Compound; Space group; Theory; Optical absorption per unit volume of a small spherical particle in water between 400 and 700 nm [μm²/μm³]; Optical absorption per unit volume of a small spherical particle in water between 700 and 1350 nm [μm²/μm³]
CaRh2Al9; I41/amd; DFT (r2SCAN); 12; 4.1
tetragonal Ti2Ga3; No. 83; DFT (r2SCAN); 13; 5.1
Mn2Co4GaAl; P4/mmm; DFT (r2SCAN); 7.8; 5.7
orthorhombic CuAg5Au2; No. 55; DFT (r2SCAN); 41; 0.64
cubic V6PtSi; No. 200; DFT (r2SCAN); 10; 2.5
tetragonal La2Pd2Pt4P; No. 139; DFT (r2SCAN); 16; 5.8
tetragonal LaZrIr2Al; No. 119; DFT (r2SCAN); 13; 6.4
tetragonal Pd2Cu9Au; No. 123; DFT (r2SCAN); 22; 3.7
Ag5F2; C2/m; DFT (r2SCAN); 36; 6.8
tetragonal ordered Hf0.2Zr0.8Co; No. 123; DFT (r2SCAN); 11; 7.6
rhombohedral Y5Co2B6; No. 166; DFT (r2SCAN); 10; 3.9
tetragonal MnZn2Al; No. 123; DFT (r2SCAN); 18; 6.1